DFT results

When GaRh3O6 in No. 10 is calculated with r²SCAN, the mean Ga Bader volume is 8.3 Å3, the mean Rh Bader volume is 12.8 Å3 and the mean O Bader volume is 10.2 Å3.